With r2SCAN, we obtain for the (100) AgPS surface [Pnma] (11.8 Å thick layer) a surface energy of 0.3 J/m2.